{"compound": "clean α-Al2O3(0001)", "system": "surface Al atom (bonded to 3 O, and to F of the adsorbate; 0.5 Å above the adsorbate-free surface's top heavy atom) beside reacted MoF6 (split into F4Mo (on Al and O) and 2 × F (on Al)), coverage 0.73 × 10¹⁴ cm⁻²", "method": "HSE06 ΔSCF on r2SCAN+rVV10 geometries", "remark": "its lab check passed, but had no case like this; its calibration, in a metal, may not carry over; other products may be lower", "Al 2p3/2 BE (vs. E_vac of the adsorbate-free surface, one-point calibration to experiment) [eV]": 78.41}